{"compound": "rhombohedral Ga3AlAs4", "space_group": "R3m, rhombohedral", "system": "+3% [1-100] uniaxial strain", "method": "GGA-PBE", "calculated energy gap [eV]": 0.43, "expt.": "Ga0.75Al0.25As (alloy, F-43m): band gap = 1.81 eV (film, 300 K, direct, reflectivity)"}